DFT results

Formula  Symmetry  Theory  Magnetization M [μ_B/atom]
TiNiAl5  P4/mmm  r²SCAN  0.00